Calculated properties

bare Co(0001), ordered monolayer of the carboxylic acid C19H38O2 (R-COOH → RCOO* + ½ H2, R = octadecyl), 5.44 molecules per nm², 2 per cell
functional: BEEF-vdW on rev-vdW-DF2 geometries
remark: not checked against measurements; uncertain by about 0.2 μB
ΔM_spin of the FM slab upon adsorption: 0.0 μB per molecule

clean nickel (111) surface, ordered monolayer of the phosphonic acid C12H27O3P (R-PO(OH)2 → RPO3H* + ½ H2, R = dodecyl), molecules packed at 3.21 per nm², 1 to a cell
functional: optB88-vdW on rev-vdW-DF2 geometries
remark: not checked against measurements; uncertain by about 0.2 μB
ΔM_spin of the FM slab upon adsorption: 0.3 μB per molecule